{"formula": "Ge3Br2I4", "sg": "#164", "xc": "rev-vdW-DF2", "calculated bandgap [eV]": 1.18}
{"formula": "PtSeS", "sg": "#156", "case": "(0001)-plane biaxial strain: -1.5%", "xc": "rev-vdW-DF2", "calculated bandgap [eV]": 0.00}
{"formula": "C", "sg": "Fd-3m", "measured": "band gap 5.4 eV (diamond, 0 K)", "xc": "LDA", "calculated bandgap [eV]": 4.30}
{"formula": "D023 HfAl3", "sg": "I4/mmm", "case": "+0.75% biaxial strain in the (100) plane", "measured": "unstrained HfAl3 (I4/mmm): band gap 0 eV (metallic, no gap)", "xc": "vdW-DF-cx", "calculated bandgap [eV]": 0.00}
{"formula": "InGa2AlP4", "sg": "Cm", "xc": "GW (G₀W₀@PBE)", "calculated bandgap [eV]": 1.95}
{"formula": "gamma′-Ni3Ga", "measured": "band gap 0 eV (Cu3Au type, a metal, no gap)", "xc": "LAK", "calculated bandgap [eV]": 0.00}
{"formula": "Sc2InN3", "sg": "#71", "case": "(001)-plane biaxial strain: +2.4%", "xc": "RPBE", "calculated bandgap [eV]": 1.14}
{"formula": "MoS2", "case": "free-standing 2D crystal", "xc": "HSE06", "calculated bandgap [eV]": 2.31}
{"formula": "SnSi2C3", "sg": "#156", "xc": "PBEsol", "calculated bandgap [eV]": 0.68}
{"formula": "In2Ca2AsSb", "sg": "#99", "xc": "r2SCAN", "calculated bandgap [eV]": 0.18}
{"formula": "In7AlP6Sb2", "sg": "#6", "xc": "BLYP", "calculated bandgap [eV]": 0.00}
{"formula": "Ge2ZrO6", "sg": "#71", "xc": "HSE06@PBE", "calculated bandgap [eV]": 2.14}